Computed values

Formula	Symmetry	Case	Functional	Remark	Electron work function [eV]	observed
CoSi (cobalt silicide)	-	(001)-oriented film, approximately 9 Å thick, with Ni on the outermost Co sites	GGA-PBE	-	4.55	-
(001)-oriented Ti2WNbO8 surface	Immm	10.2 Å thick film	GGA-PBEsol	-	4.28	-
InMnPCl	R3m	sheet, 1 layer	LDA	doubtful	5.02	-
beta-Sn<sub>3</sub>N<sub>4</sub>	-	(0001) slab, d<sub>slab</sub> = 8.7 Å	GGA-PBE	-	5.71	-
Si3CGe2	P3m1	(11-20) surface, 7.3 Å film	AM05	-	4.51	-
ZrTiSi<sub>2</sub> (zirconium titanium silicide)	Pmn2<sub>1</sub>	(010) slab, d<sub>slab</sub> = 13.5 Å	r²SCAN	-	2.52	-
SiC	P6<sub>3</sub>/mmc	(10-10) slab, d<sub>slab</sub> = 5.0 Å	PBE+D3(BJ)	-	5.79	SiC (4H, P63mc): work function = 4.5 eV
FeCl2	P42/mnm	(100) surface, 14.9 Å film	LDA	not the ground state	5.71	-
Fe<sub>3</sub>Si (iron silicide)	Pm-3m	(111) slab, d<sub>slab</sub> = 8.3 Å	GGA-PBE	-	4.78	-
CaMg	R-3m	(11-20) surface, 3.7 Å film	GGA-PBE	-	2.90	-
orthorhombic CrB	-	(001) slab, d<sub>slab</sub> = 4.4 Å	GGA-PBEsol	doubtful	4.65	CrB (Cmcm): work function = 3.03 eV (298 K)
TiIrO<sub>4</sub> (titanium iridium oxide)	-	(100)-oriented film, t<sub>film</sub> ≈ 10 Å, surface ∥ parent {110}_tet, Se replacing the outermost O	r²SCAN	-	6.09	-